DFT results

LAK on r²SCAN geometries gives the F-43m AlP host with carbon incorporated at 3.12% of the aluminum lattice positions (7.6×10²⁰ cm⁻³) (periodic array of neutral dopants, at the undoped r2SCAN lattice, no spin-orbit coupling) (remark: not checked against measurements) a supercell magnetic moment per dopant atom of 0.95 μB, a local magnetic moment of C of 0.13 μB and a spin moment on the atoms adjacent to C of 0.18 μB.
TASK on r²SCAN+rVV10 geometries predicts that Cl-doped 2H-MoS2 (P63/mmc) with 1% of S sites substituted (3.7×10²⁰ cm⁻³) (bulk layered crystal, periodic array of neutral dopants, at the undoped r2SCAN+rVV10 lattice, site symmetry m, no spin-orbit coupling) (remark: not checked against measurements; another form is close in energy, and other methods may prefer it) has a supercell magnetic moment per dopant atom of 1 μB, a local magnetic moment of Cl of 0.07 μB and a spin moment on the atoms adjacent to Cl of 0.95 μB.